First-principles data

Formula  System  Method  Remark  Result
amorphous HfO2 with 6.7 OH/nm²  reaction O-H* + Hf(MeCp)2Me(OMe) → O-Hf(MeCp)2Me* + MeOH (Hf(MeCp)2Me(OMe) = methoxo(methyl)bis(methylcyclopentadienyl)hafnium) at a full inhibitor layer of butanethiol (bound by BuSH + OH* → C4H9S* + H2O; 3.3 per nm²), less one molecule per cell,, simulation cell cross-section 1.19 nm²  r²SCAN+rVV10  not checked against measurements; one patch of a glass that a learned potential made  transition-state energy (relative to the separated reactants) -0.49 eV; activation barrier (from the adsorbed state) 0.42 eV; shift of the transition-state energy by the inhibitor (inhibited less uninhibited surface, each at its best site) 0.22 eV; reaction energy (from the separated reactants to the adsorbed products) -0.62 eV; reaction energy (from the separated reactants to the separated products) 0.11 eV
amorphous SiO2 with 4.1 OH/nm²  reaction O-H* + Hf(MeCp)2Me(OMe) → O-Hf(MeCp)2Me* + MeOH (Hf(MeCp)2Me(OMe) = methoxo(methyl)bis(methylcyclopentadienyl)hafnium) at a full inhibitor layer of acetic acid (bound by AcOH + OH* → C2H3O2* + H2O; 3.4 per nm²), simulation cell cross-section 1.45 nm²  optB88-vdW//r²SCAN+rVV10  not checked against measurements; a spectator ligand has slipped on or left its metal; from a constrained structure, not a true saddle; one patch of a glass that a learned potential made; the slab has a lower form  transition-state energy (relative to the separated reactants) 0.87 eV; activation barrier (from the adsorbed state) 2.00 eV; shift of the transition-state energy by the inhibitor (inhibited less uninhibited surface, each at its best site) 2.04 eV
amorphous Al2O3 with 7.2 OH/nm²  reaction OctPO3H2 → C8H18O3P* + H* (by O-H scission; OctPO3H2 = octylphosphonic acid), simulation cell cross-section 2.22 nm²  ωB97M-V//r²SCAN+rVV10  r2SCAN+rVV10 missed its lab check on barriers; one patch of a glass that a learned potential made; other bonds change too; the slab has a lower form  transition-state energy (relative to the separated reactants) -2.20 eV
amorphous Si3N4  reaction Si-N + H2 → Si-H + H-N of one molecule with one Si-N bond, mean over 3 typical bonds  rev-vdW-DF2 on r²SCAN+rVV10 geometries  barely checked against measurements; a learned potential made the glass; probably about 0.2 eV too low, to judge by coupled cluster on molecules; many such bonds gave no path; at some sites the attacked bond doesn't fully break  transition-state energy (relative to the free gas and the empty glass) 2.33 eV; activation barrier (from the molecule's lowest state beside the bond) 1.35 eV
Ru(0001), with a full layer of H in fcc hollows  reaction HfCp(NMe2)3 → Hf(C5H5)(NMe2)2* + NMe2* (HfCp(NMe2)3 = (cyclopentadienyl)tris(dimethylamido)hafnium), 1.01 nm² cell  RPBE//r²SCAN+rVV10  r2SCAN+rVV10 missed its lab check on barriers; a lower path may exist; crowded by its periodic images  transition-state energy (relative to the separated reactants) 3.71 eV
amorphous Hf2Si2O5N2  reaction Si-O + H2O → Si-OH + H-O of one molecule with one Si-O bond, mean over 3 typical bonds  PBE0-D3(BJ) on r²SCAN+rVV10 geometries  barely checked against measurements; a learned potential made the glass; probably about 0.2 eV too low, to judge by coupled cluster on molecules; the search is unsure in glasses with a metal; at some sites the attacked bond doesn't fully break; a higher saddle may lie on the way; at some sites a higher saddle may lie on the way  transition-state energy (relative to the free gas and the empty glass) 1.79 eV
clean Cu(111) surface  reaction Hf(NMe2)4 → Hf(NMe2)3* + NMe2* (Hf(NMe2)4 = tetrakis(dimethylamido)hafnium) at a full inhibitor layer of pyrrole (bound by pyrrole → C4H4N* + ½ H2; 4.0 per nm²), less one molecule per cell,, simulation cell cross-section 1.48 nm²  r²SCAN+rVV10  not checked against measurements; from a constrained structure, not a true saddle; the inhibitors move aside, over an unknown barrier  transition-state energy (relative to the separated reactants) -0.93 eV; activation barrier (from the adsorbed state) 0.40 eV
Cu2O(100) model of the Cu native oxide, with 5.6 bridging OH sites per nm²  reaction [C4H9O3P]H* + Hf(NMe2)4 → [C4H9O3P]Hf(NMe2)3* + HNMe2 (Hf(NMe2)4 = tetrakis(dimethylamido)hafnium) at a full inhibitor layer of butylphosphonic acid (bound by BuPO3H2 + OH* → PC4H10O3* + H2O; 5.6 per nm²), less one molecule per cell,, simulation cell cross-section 1.43 nm²  optB88-vdW//r²SCAN+rVV10  not checked against measurements; a higher saddle may lie on the way; a surface atom is drawn up, over an unknown barrier; includes a rearrangement of the surface; the reference layer relaxed to a lower form; the top may be a constrained point on the way into the layer  transition-state energy (relative to the separated reactants) 1.45 eV
amorphous carbon-doped silicon oxide (SiCOH) with a methyl/Si molar ratio of unity (represented by Si22C22O33H66)  reaction Si-CH3 + H2O → Si-OH + CH4 of one molecule with one Si-CH3 bond, one representative site, d(Si–C) = 1.84 Å, attacked Si bound to 3 O + 1 C, leaving C to 3 H + 1 Si, ∠Si–C–X = 109°, 111°, 113°  PBE0-D3(BJ) on r²SCAN+rVV10 geometries  barely checked against measurements; the glass is a bond-switching model; probably about 0.2 eV too low, to judge by coupled cluster on molecules  transition-state energy (relative to the free gas and the empty glass) 2.00 eV; activation barrier (from the molecule's lowest state beside the bond) 2.05 eV
clean TiN(100)  reaction [C6H6N]* + Ru(C6H6)(chd) → [C6H6N]Ru(C6H6)* + chd (Ru(C6H6)(chd) = (benzene)(1,3-cyclohexadiene)ruthenium) at a full inhibitor layer of aniline (bound by aniline → C6H6N* + ½ H2; 4.5 per nm²), less one molecule per cell,, simulation cell cross-section 1.78 nm²  optB88-vdW//r²SCAN+rVV10  not checked against measurements; an unconfirmed saddle; its electronic state is in doubt  transition-state energy (relative to the separated reactants) 1.54 eV; activation barrier (from the adsorbed state) 2.40 eV
clean Co(0001) surface  reaction CoCp2 → Co(C5H5)* + C5H5* (CoCp2 = bis(cyclopentadienyl)cobalt), simulation cell cross-section 0.84 nm²  rev-vdW-DF2//r²SCAN+rVV10  r2SCAN+rVV10 missed its lab check on barriers; from a constrained structure, not a true saddle  transition-state energy (relative to the separated reactants) -0.86 eV
clean W(110) surface  reaction HfI4 → HfI3* + I* at a full inhibitor layer of pyridine (bound by pyridine → C5H4N* + ½ H2; 4.7 per nm²), simulation cell cross-section 1.48 nm²  rev-vdW-DF2//r²SCAN+rVV10  not checked against measurements; from a constrained structure, not a true saddle; the inhibitors move aside, over an unknown barrier  transition-state energy (relative to the separated reactants) 0.31 eV; activation barrier (from the adsorbed state) 0.74 eV; shift of the transition-state energy by the inhibitor (inhibited less uninhibited surface, each at its best site) 5.01 eV
porous methylated silica glass (SiCOH) containing two CH3 groups per three Si (modeled by Si27C18O45H54)  reaction Si-O + HF → Si-F + H-O of one molecule with one Si-O bond, a single typical 1.62 Å bond between the attacked Si (bound to 3 O, 1 C) and the leaving O (bound to 2 Si, bond angle 139°)  r²SCAN+rVV10  barely checked against measurements; the glass is a bond-switching model; probably about 0.2 eV too low, to judge by coupled cluster on molecules; the highest of 2 saddles  transition-state energy (relative to the free gas and the empty glass) 0.91 eV; activation barrier (from the molecule's lowest state beside the bond) 1.41 eV
Cl-terminated Si(100)-(2×1), one Cl per dimer atom  etch step (*Ge)(*Si)SiCl2 + Cl(g) → (*Si)SiCl3 + *Ge• (Cl• breaking the Si-Ge back bond, from the Si side; once the site has reacted with 1 Cl2; Ge in place of one of the site's Si neighbours), 1.18 nm^2 surface supercell  r²SCAN+rVV10  this method missed its lab check on barriers; includes the strain of a crowded layer; semilocal DFT tends to lower or remove radicals' barriers; without the halogen atom's spin-orbit coupling  transition-state energy (relative to the separated reactants) -0.36 eV
borophosphosilicate glass with three B and two P to 14 Si (modelled as Si28B6P4O75)  reaction P=O + HF → P(F)-OH of one molecule with one P=O bond, mean over 3 typical bonds  rev-vdW-DF2 on r²SCAN+rVV10 geometries  barely checked against measurements; the glass is a bond-switching model; probably about 0.2 eV too low, to judge by coupled cluster on molecules  transition-state energy (relative to the free gas and the empty glass) 0.37 eV; activation barrier (from the molecule's lowest state beside the bond) 0.86 eV
hydroxylated monoclinic ZrO2(-111) with 4.5 bridging OH nm⁻²  reaction O-H* + Ru(tmm)(CO)3 → O-Ru(CO)3(tmm·H)* (Ru(tmm)(CO)3 = tricarbonyl(trimethylenemethane)ruthenium) at a full inhibitor layer of butanal (bound by butanal + H* → C4H9O*; 3.0 per nm²), simulation cell cross-section 1.33 nm²  r²SCAN+rVV10  not checked against measurements; from a constrained structure, not a true saddle; the true top may be higher  transition-state energy (relative to the separated reactants) 1.01 eV; activation barrier (from the adsorbed state) 1.60 eV; shift of the transition-state energy by the inhibitor (inhibited less uninhibited surface, each at its best site) 0.78 eV